## SnGeSi10 [P3m1]
PBE0 results
remark: doubtful
calculated maximum gap around the Fermi energy: 1.135 eV
calculated energy separation between the highest filled and lowest empty states: 1.135 eV

## Ti6N5 [C2/m]
PBEsol results
bulk modulus B0: 249 GPa